Relaxed structures from a DFT study of Al(C2H5)(acac) adsorbed on Al/Ru-terminated RuAl(110)

They can include metastable forms and reference structures, such as a clean host or a free molecule. Learned potentials proposed many of the starting structures, and made any amorphous part.

A slab (Al57C7H12O2Ru56), relaxed in rev-vdW-DF2 with the first 56 atoms held:
134
Lattice="14.6617 0 0 -4.8872 12.0953 0 0 0 25" pbc="T T F"
Al 3.665 0 6
Al 10.996 0 6
Ru 1.222 0.864 6
Ru 8.553 0.864 6
Al 6.109 1.728 6
Al 13.44 1.728 6
Ru 3.665 2.592 6
Ru 10.996 2.592 6
Al 1.222 3.456 6
Al 8.553 3.456 6
Ru -1.222 4.32 6
Ru 6.109 4.32 6
Al 3.665 5.184 6
Al 10.996 5.184 6
Ru 1.222 6.048 6
Ru 8.553 6.048 6
Al -1.222 6.912 6
Al 6.109 6.912 6
Ru 3.665 7.776 6
Ru 10.996 7.776 6
Al 1.222 8.639 6
Al 8.553 8.639 6
Ru -1.222 9.503 6
Ru 6.109 9.503 6
Al -3.665 10.367 6
Al 3.665 10.367 6
Ru 1.222 11.231 6
Ru 8.553 11.231 6
Al 0 0 8.116
Al 7.331 0 8.116
Ru 4.887 0.864 8.116
Ru 12.218 0.864 8.116
Al 2.444 1.728 8.116
Al 9.774 1.728 8.116
Ru 0 2.592 8.116
Ru 7.331 2.592 8.116
Al 4.887 3.456 8.116
Al 12.218 3.456 8.116
Ru 2.444 4.32 8.116
Ru 9.774 4.32 8.116
Al 0 5.184 8.116
Al 7.331 5.184 8.116
Ru -2.444 6.048 8.116
Ru 4.887 6.048 8.116
Al 2.444 6.912 8.116
Al 9.774 6.912 8.116
Ru 0 7.776 8.116
Ru 7.331 7.776 8.116
Al -2.444 8.639 8.116
Al 4.887 8.639 8.116
Ru 2.444 9.503 8.116
Ru 9.774 9.503 8.116
Al 0 10.367 8.116
Al 7.331 10.367 8.116
Ru -2.444 11.231 8.116
Ru 4.887 11.231 8.116
Al 3.666 0 10.216
Ru 1.228 0.863 10.215
Ru 8.556 0.877 10.201
Al 6.1 1.704 10.211
Al 13.452 1.738 10.206
Ru 3.679 2.59 10.246
Ru 11.004 2.591 10.214
Al 1.223 3.451 10.199
Ru -1.22 4.324 10.207
Al 3.644 5.164 10.164
Al 10.991 5.18 10.202
Ru 1.217 6.046 10.205
Ru 8.556 6.054 10.234
Al -1.224 6.911 10.211
Al 6.119 6.922 10.179
Ru 3.645 7.8 10.212
Ru 10.998 7.777 10.202
Al 1.196 8.63 10.207
Al 8.56 8.653 10.198
Ru -1.236 9.504 10.21
Ru 6.11 9.507 10.214
Al -3.672 10.367 10.205
Al 3.67 10.379 10.203
Ru 1.214 11.215 10.192
Ru 8.558 11.242 10.207
Al 6.113 12.092 10.209
Al 8.583 3.477 10.261
Ru 6.119 4.289 10.309
Ru 4.835 6.075 12.226
Al 0.01 0.016 12.343
Ru 4.895 0.83 12.308
Ru 12.243 0.889 12.302
Al 9.826 1.696 12.303
Ru 0.02 2.603 12.308
Al 12.234 3.459 12.331
Ru 2.432 4.326 12.286
Al -0.022 5.192 12.338
Al 7.335 5.302 12.317
Ru 12.179 6.029 12.289
Al 9.771 6.945 12.305
Ru -0.027 7.771 12.317
Ru 7.295 7.884 12.277
Al -2.462 8.623 12.347
Ru 2.431 9.469 12.286
Ru 9.764 9.519 12.305
Al -0.009 10.349 12.331
Al 7.341 10.43 12.345
Ru -2.461 11.213 12.299
Ru 4.894 11.224 12.301
Al 2.458 12.021 12.272
Al 2.46 1.72 12.357
Ru 7.38 2.462 12.39
Al 2.397 6.899 12.354
Al 4.86 8.648 12.366
Al 4.88 3.477 12.511
Ru 9.757 4.313 12.487
O 7.514 5.353 14.207
C 8.514 4.314 14.333
C 6.516 2.61 14.408
O 5.469 3.569 14.388
H 5.169 0.893 14.51
C 7.901 2.978 14.466
Al 5.666 5.426 14.513
H 8.553 2.232 14.932
C 6.027 1.352 15.075
H 6.816 0.594 15.168
H 9.981 5.654 15.227
C 9.517 4.678 15.417
H 10.308 3.92 15.5
H 4.8 8.281 15.662
H 5.62 1.589 16.075
H 6.483 7.984 16.122
C 5.192 6.209 16.258
H 8.985 4.73 16.387
C 5.44 7.72 16.362
H 4.138 5.973 16.479
H 5.795 5.667 17.011
H 5.231 8.106 17.373

A slab (Al57C7H12O2Ru56), relaxed in rev-vdW-DF2 with the first 56 atoms held:
134
Lattice="14.6617 0 0 -4.8872 12.0953 0 0 0 25" pbc="T T F"
Al 3.665 0 6
Al 10.996 0 6
Ru 1.222 0.864 6
Ru 8.553 0.864 6
Al 6.109 1.728 6
Al 13.44 1.728 6
Ru 3.665 2.592 6
Ru 10.996 2.592 6
Al 1.222 3.456 6
Al 8.553 3.456 6
Ru -1.222 4.32 6
Ru 6.109 4.32 6
Al 3.665 5.184 6
Al 10.996 5.184 6
Ru 1.222 6.048 6
Ru 8.553 6.048 6
Al -1.222 6.912 6
Al 6.109 6.912 6
Ru 3.665 7.776 6
Ru 10.996 7.776 6
Al 1.222 8.639 6
Al 8.553 8.639 6
Ru -1.222 9.503 6
Ru 6.109 9.503 6
Al -3.665 10.367 6
Al 3.665 10.367 6
Ru 1.222 11.231 6
Ru 8.553 11.231 6
Al 0 0 8.116
Al 7.331 0 8.116
Ru 4.887 0.864 8.116
Ru 12.218 0.864 8.116
Al 2.444 1.728 8.116
Al 9.774 1.728 8.116
Ru 0 2.592 8.116
Ru 7.331 2.592 8.116
Al 4.887 3.456 8.116
Al 12.218 3.456 8.116
Ru 2.444 4.32 8.116
Ru 9.774 4.32 8.116
Al 0 5.184 8.116
Al 7.331 5.184 8.116
Ru -2.444 6.048 8.116
Ru 4.887 6.048 8.116
Al 2.444 6.912 8.116
Al 9.774 6.912 8.116
Ru 0 7.776 8.116
Ru 7.331 7.776 8.116
Al -2.444 8.639 8.116
Al 4.887 8.639 8.116
Ru 2.444 9.503 8.116
Ru 9.774 9.503 8.116
Al 0 10.367 8.116
Al 7.331 10.367 8.116
Ru -2.444 11.231 8.116
Ru 4.887 11.231 8.116
Al 11.006 0.001 10.207
Ru 1.224 0.854 10.211
Ru 8.568 0.864 10.204
Al 6.134 1.724 10.2
Al 13.439 1.729 10.197
Ru 3.69 2.563 10.22
Ru 10.995 2.591 10.206
Al 1.2 3.431 10.169
Al 8.555 3.453 10.205
Ru -1.221 4.337 10.232
Ru 6.116 4.315 10.207
Al 3.695 5.199 10.171
Al 10.997 5.184 10.217
Ru 8.548 6.041 10.2
Al 6.106 6.918 10.196
Ru 3.646 7.782 10.23
Ru 10.994 7.764 10.197
Al 8.549 8.633 10.203
Ru -1.214 9.487 10.211
Ru 6.109 9.509 10.205
Al -3.666 10.358 10.206
Al 3.663 10.365 10.22
Ru 1.232 11.229 10.197
Ru 8.552 11.226 10.207
Al -1.223 12.075 10.201
Ru 1.216 6.052 10.307
Al -1.215 6.917 10.269
Al 1.213 8.634 10.271
Ru 2.474 4.28 12.212
Al 7.33 0.036 12.312
Ru 4.881 0.901 12.28
Ru 12.227 0.876 12.299
Al 9.784 1.728 12.349
Ru 0.016 2.53 12.285
Ru 7.341 2.599 12.305
Al 12.226 3.458 12.314
Ru 9.769 4.301 12.295
Al 7.36 5.185 12.34
Ru 4.943 6.027 12.286
Ru 12.159 6.076 12.348
Al 9.735 6.911 12.31
Ru 7.308 7.78 12.3
Al -2.502 8.685 12.291
Al 4.874 8.652 12.308
Ru 9.739 9.498 12.298
Al -0.035 10.438 12.288
Al 7.315 10.375 12.344
Ru -2.464 11.245 12.302
Ru 4.899 11.25 12.293
Al 9.759 12.062 12.346
Al 2.442 1.715 12.368
Al 4.916 3.471 12.368
Al 0.001 5.114 12.401
Al 2.511 6.888 12.396
Ru 2.428 9.572 12.354
Ru -0.088 7.895 12.599
H 2.835 9.728 14.25
O 0.044 5.357 14.335
H 11.895 5.766 14.26
O 2.278 6.933 14.327
C -0.665 6.573 14.435
C 1.375 8.009 14.435
Al 1.905 5.085 14.501
C 0.014 7.775 14.779
C -2.061 6.358 14.94
C 2.048 9.252 14.935
H -2.554 7.299 15.207
H 1.328 10.028 15.217
H -0.545 8.571 15.276
H 4.213 3.227 15.706
H -2.022 5.691 15.819
H 2.676 8.989 15.805
H 4.567 4.892 16.187
C 2.432 4.377 16.264
C 3.92 4.027 16.406
H 1.806 3.493 16.475
H 2.143 5.142 17.01
H 4.17 3.68 17.421

A slab (Al57C7H12O2Ru56), relaxed in rev-vdW-DF2 with the first 56 atoms held:
134
Lattice="14.6617 0 0 -4.8872 12.0953 0 0 0 25" pbc="T T F"
Al 3.665 0 6
Al 10.996 0 6
Ru 1.222 0.864 6
Ru 8.553 0.864 6
Al 6.109 1.728 6
Al 13.44 1.728 6
Ru 3.665 2.592 6
Ru 10.996 2.592 6
Al 1.222 3.456 6
Al 8.553 3.456 6
Ru -1.222 4.32 6
Ru 6.109 4.32 6
Al 3.665 5.184 6
Al 10.996 5.184 6
Ru 1.222 6.048 6
Ru 8.553 6.048 6
Al -1.222 6.912 6
Al 6.109 6.912 6
Ru 3.665 7.776 6
Ru 10.996 7.776 6
Al 1.222 8.639 6
Al 8.553 8.639 6
Ru -1.222 9.503 6
Ru 6.109 9.503 6
Al -3.665 10.367 6
Al 3.665 10.367 6
Ru 1.222 11.231 6
Ru 8.553 11.231 6
Al 0 0 8.116
Al 7.331 0 8.116
Ru 4.887 0.864 8.116
Ru 12.218 0.864 8.116
Al 2.444 1.728 8.116
Al 9.774 1.728 8.116
Ru 0 2.592 8.116
Ru 7.331 2.592 8.116
Al 4.887 3.456 8.116
Al 12.218 3.456 8.116
Ru 2.444 4.32 8.116
Ru 9.774 4.32 8.116
Al 0 5.184 8.116
Al 7.331 5.184 8.116
Ru -2.444 6.048 8.116
Ru 4.887 6.048 8.116
Al 2.444 6.912 8.116
Al 9.774 6.912 8.116
Ru 0 7.776 8.116
Ru 7.331 7.776 8.116
Al -2.444 8.639 8.116
Al 4.887 8.639 8.116
Ru 2.444 9.503 8.116
Ru 9.774 9.503 8.116
Al 0 10.367 8.116
Al 7.331 10.367 8.116
Ru -2.444 11.231 8.116
Ru 4.887 11.231 8.116
Al 3.666 0.003 10.217
Al 10.997 0.008 10.205
Ru 1.226 0.862 10.214
Ru 8.549 0.874 10.197
Al 6.103 1.711 10.221
Al 13.446 1.741 10.207
Ru 3.68 2.589 10.242
Ru 10.993 2.61 10.218
Al 1.223 3.451 10.197
Ru -1.22 4.329 10.2
Al 3.643 5.166 10.167
Al 10.984 5.179 10.238
Ru 1.219 6.048 10.204
Ru 8.555 6.039 10.236
Al -1.221 6.915 10.213
Al 6.122 6.927 10.175
Ru 3.643 7.803 10.216
Ru 11.001 7.776 10.198
Al 1.196 8.633 10.201
Al 8.56 8.649 10.198
Ru -1.235 9.508 10.207
Ru 6.11 9.511 10.213
Al -3.675 10.367 10.204
Al 3.672 10.382 10.2
Ru 1.213 11.217 10.192
Ru 8.556 11.243 10.207
Al 8.565 3.466 10.275
Ru 6.115 4.295 10.3
Ru 4.847 6.081 12.221
Al 0.011 0.011 12.346
Ru 4.903 0.824 12.314
Ru 12.245 0.876 12.299
Al 9.826 1.696 12.295
Ru 0.03 2.6 12.304
Al 12.26 3.452 12.312
Ru 2.424 4.32 12.284
Al -0.01 5.189 12.335
Al 7.332 5.294 12.325
Ru -2.439 6.054 12.294
Al 9.777 6.933 12.288
Ru -0.008 7.779 12.312
Ru 7.306 7.873 12.279
Al -2.452 8.631 12.343
Ru 2.439 9.46 12.279
Ru 9.771 9.509 12.303
Al -0.006 10.351 12.329
Al 7.348 10.418 12.347
Ru -2.461 11.211 12.295
Ru 4.903 11.224 12.298
Al 2.467 12.009 12.273
Al 2.468 1.712 12.351
Ru 7.37 2.438 12.428
Al 2.409 6.887 12.361
Al 4.873 8.65 12.37
Al 4.871 3.483 12.484
Ru 9.803 4.3 12.567
H 10.595 4.726 14.174
C 8.378 4.199 14.333
O 7.478 5.285 14.256
H 5.004 0.848 14.446
C 6.385 2.558 14.407
O 5.372 3.549 14.384
C 7.772 2.887 14.529
Al 5.605 5.402 14.506
C 9.694 4.512 14.944
C 5.852 1.3 15.039
H 8.41 2.136 15.003
H 6.626 0.533 15.164
H 9.667 5.466 15.486
H 10.088 3.698 15.565
H 4.824 8.27 15.673
H 5.399 1.537 16.019
H 6.506 7.935 16.106
C 5.179 6.189 16.261
C 5.461 7.694 16.363
H 4.123 5.976 16.5
H 5.781 5.632 17.004
H 5.277 8.084 17.378

A slab (Al57C7H12O2Ru56), relaxed in rev-vdW-DF2 with the first 56 atoms held:
134
Lattice="14.6617 0 0 -4.8872 12.0953 0 0 0 25" pbc="T T F"
Al 3.665 0 6
Al 10.996 0 6
Ru 1.222 0.864 6
Ru 8.553 0.864 6
Al 6.109 1.728 6
Al 13.44 1.728 6
Ru 3.665 2.592 6
Ru 10.996 2.592 6
Al 1.222 3.456 6
Al 8.553 3.456 6
Ru -1.222 4.32 6
Ru 6.109 4.32 6
Al 3.665 5.184 6
Al 10.996 5.184 6
Ru 1.222 6.048 6
Ru 8.553 6.048 6
Al -1.222 6.912 6
Al 6.109 6.912 6
Ru 3.665 7.776 6
Ru 10.996 7.776 6
Al 1.222 8.639 6
Al 8.553 8.639 6
Ru -1.222 9.503 6
Ru 6.109 9.503 6
Al -3.665 10.367 6
Al 3.665 10.367 6
Ru 1.222 11.231 6
Ru 8.553 11.231 6
Al 0 0 8.116
Al 7.331 0 8.116
Ru 4.887 0.864 8.116
Ru 12.218 0.864 8.116
Al 2.444 1.728 8.116
Al 9.774 1.728 8.116
Ru 0 2.592 8.116
Ru 7.331 2.592 8.116
Al 4.887 3.456 8.116
Al 12.218 3.456 8.116
Ru 2.444 4.32 8.116
Ru 9.774 4.32 8.116
Al 0 5.184 8.116
Al 7.331 5.184 8.116
Ru -2.444 6.048 8.116
Ru 4.887 6.048 8.116
Al 2.444 6.912 8.116
Al 9.774 6.912 8.116
Ru 0 7.776 8.116
Ru 7.331 7.776 8.116
Al -2.444 8.639 8.116
Al 4.887 8.639 8.116
Ru 2.444 9.503 8.116
Ru 9.774 9.503 8.116
Al 0 10.367 8.116
Al 7.331 10.367 8.116
Ru -2.444 11.231 8.116
Ru 4.887 11.231 8.116
Al 3.695 0.015 10.17
Al 10.996 0 10.218
Ru 8.548 0.858 10.199
Al 6.105 1.735 10.196
Ru 3.645 2.598 10.231
Ru 10.994 2.58 10.197
Al 8.549 3.449 10.202
Ru -1.214 4.303 10.211
Ru 6.109 4.325 10.205
Al 3.663 5.181 10.219
Al 10.996 5.175 10.206
Ru 1.232 6.046 10.197
Ru 8.552 6.042 10.207
Al -1.224 6.891 10.2
Al 6.118 6.912 10.207
Ru 3.681 7.775 10.204
Ru 10.998 7.765 10.211
Al 1.246 8.636 10.2
Al 8.552 8.64 10.197
Ru -1.197 9.475 10.219
Ru 6.108 9.502 10.206
Al -3.686 10.343 10.172
Al 3.667 10.364 10.205
Ru 1.228 11.227 10.207
Ru 8.553 11.248 10.232
Ru 1.216 0.869 10.307
Al 13.447 1.732 10.27
Al 1.212 3.45 10.27
Ru -2.409 11.195 12.215
Al 7.358 0.002 12.339
Ru 4.94 0.843 12.285
Al 9.734 1.727 12.309
Ru 7.307 2.596 12.299
Al 4.873 3.467 12.31
Al 12.159 3.504 12.291
Ru 9.738 4.313 12.297
Al 7.315 5.192 12.344
Al -0.035 5.254 12.288
Ru 4.898 6.066 12.293
Ru 12.198 6.063 12.301
Al 2.443 6.947 12.313
Al 9.759 6.876 12.347
Ru -0.006 7.811 12.279
Ru 7.341 7.787 12.299
Al 4.898 8.639 12.349
Ru 9.789 9.439 12.286
Ru 2.455 9.511 12.305
Al 7.337 10.37 12.312
Ru 4.88 11.212 12.294
Ru 12.156 0.894 12.35
Al 2.507 1.707 12.403
Ru 2.428 4.387 12.351
Al -2.445 8.63 12.368
Al 0.031 10.38 12.367
Al 9.776 12.021 12.395
Ru -0.087 2.715 12.599
O 0.029 0.168 14.322
H 11.875 0.569 14.252
O 2.263 1.746 14.338
H 2.815 4.532 14.259
C 13.978 1.378 14.431
C 1.353 2.819 14.438
Al -2.993 11.997 14.503
C -0.008 2.581 14.779
C 12.584 1.157 14.935
C 2.022 4.064 14.941
H 12.089 2.094 15.213
H 1.3 4.843 15.209
H -0.571 3.374 15.276
H -2.567 9.107 15.749
H 12.626 0.481 15.808
H 2.64 3.805 15.819
H 10.511 9.7 16.265
C -2.578 11.235 16.272
H -1.49 11.299 16.448
C -3.069 9.792 16.452
H -3.051 11.899 17.021
H -2.88 9.412 17.469
